According to r2SCAN+rVV10, Nb substituting for Ge in α-GeSe (Pnma) (25% Nb) has a mean dopant–neighbour distance over the 3 closest atoms of 2.552 Å and a ΔV_atom/V_atom of -4.394 %.
According to r2SCAN+rVV10, the point defect Ni_Te (3-fold site) in rhombohedral arsenic telluride (1 in 21) has a mean dopant–neighbour distance over the 3 closest atoms of 2.460 Å and a ΔV_atom/V_atom of -2.177 %.
At the r2SCAN+D3(BJ) level, the point defect Ge_S in 1T-niobium disulfide (1 in 18) (remark: doubtful) shows a mean dopant–neighbour distance over the 3 closest atoms of 2.747 Å.
According to r2SCAN, the point defect Mg_Te (site 5 of 5) in In₇Te₁₀ (No. 155) (1 in 20) (remark: doubtful: a label or description may not fit the structure that was computed) has a mean dopant–neighbour distance over the 3 closest atoms of 2.864 Å and a ΔV_atom/V_atom of -3.474 %.
According to PBEsol, the point defect Ga_S (site 2 of 3) in V₅S₈ (pentavanadium octasulfide) (No. 12) (3.12% Ga) (remark: doubtful: a label or description may not fit the structure that was computed) has a mean dopant–neighbour distance over the 3 closest atoms of 2.710 Å.
According to rVV10, the point defect Sb_Se (site 2 of 3) in HfSnSSe₃ (No. 1) (1 in 18) (remark: doubtful: a label or description may not fit the structure that was computed) has a mean dopant–neighbour distance over the 3 closest atoms of 2.712 Å.
According to rVV10, the point defect S_O (next to 1 Se and 2 V) in H₂VSeO₅ (No. 2) (1 in 20) has a mean dopant–neighbour distance over the 3 closest atoms of 2.350 Å and a ΔV_atom/V_atom of 6.818 %.
According to r2SCAN, the point defect Br_B in AlB2-type zirconium diboride (1 in 16) has a mean dopant–neighbour distance over the 3 closest atoms of 2.671 Å and a ΔV_atom/V_atom of 9.044 %.
At the r2SCAN level, the point defect Br_B in AlB2-type niobium diboride (1 in 16) shows a mean dopant–neighbour distance over the 3 closest atoms of 2.564 Å and a ΔV_atom/V_atom of 11.56 %.
According to r2SCAN, the point defect Fe_Li (3-fold site) in anticotunnite lithium oxide (1 in 16) (remark: doubtful: a label or description may not fit the structure that was computed) has a mean dopant–neighbour distance over the 3 closest atoms of 2.199 Å.
According to HSE06, the point defect Sr_K in KLa₂TaO₆ (No. 146) (1 in 4) has a mean dopant–neighbour distance over the 3 closest atoms of 2.491 Å.
At the r2SCAN level, Cl substituting for Se in Rb2Pt3Se4 (Fmmm) (25% Cl) shows a mean dopant–neighbour distance over the 3 closest atoms of 3.066 Å and a ΔV_atom/V_atom of -4.569 %.